Computed values

Au$_6$NiBi (space group P4/mmm) by r2SCAN → formation energy from the elements 0.12 eV per atom
HfZrCo$_2$Au$_2$Zn$_2$ (space group P$\bar{4}$m2) by LDA (remark: doubtful: it includes the strain energy of another functional's geometry) → formation energy from the elements -0.28 eV per atom
Li$_2$MgCdAs$_2$ (space group P$\bar{4}$m2) by PBEsol+D3(BJ) → formation energy from the elements -0.59 eV per atom
CdZr$_3$N (space group Cmcm) by r²SCAN+D3(BJ)-ATM → formation energy from the elements -0.95 eV per atom
Zr4NO (space group I41md) by PBEsol → formation energy from the elements -1.67 eV per atom
PtMoSe$_3$Te (space group Pm) by LDA → formation energy from the elements -0.12 eV per atom
CaZn (space group P4/mmm) by SevenNet-l3i5 (machine-learned potential) → formation energy from the elements -0.24 eV per atom
Fe$_3$Ir$_4$Si (space group I4/mmm) by AM05 (remark: doubtful: it includes the strain energy of another functional's geometry) → formation energy from the elements -0.18 eV per atom
Au$_{12}$Sn$_3$Sb (space group Fmm2) by SOGGA (remark: doubtful: it includes the strain energy of another functional's geometry) → formation energy from the elements -0.07 eV per atom
Mn$_2$Li$_5$Ga (space group Pbam) by PBEsol → formation energy from the elements 0.19 eV per atom
MnFeCoNi (space group I$\bar{4}$m2) by PBEsol → formation energy from the elements 0.02 eV per atom
C$_7$H$_8$O$_2$Se (space group P$\bar{1}$) by rVV10 → formation energy from the elements -0.23 eV per atom
HfMo2Se2Te4 (space group P3m1) by PBEsol (remark: doubtful: it includes the strain energy of another functional's geometry) → formation energy from the elements -0.51 eV per atom
NaTaF$_6$ (space group P4$_2$/mcm) by PBEsol → formation energy from the elements -3.21 eV per atom
Pt$_2$PdTeSe$_5$ (space group Cm) by WC → formation energy from the elements -0.38 eV per atom
CaLaGaSn (space group Amm2) by vdW-DF3-opt1 → formation energy from the elements -0.70 eV per atom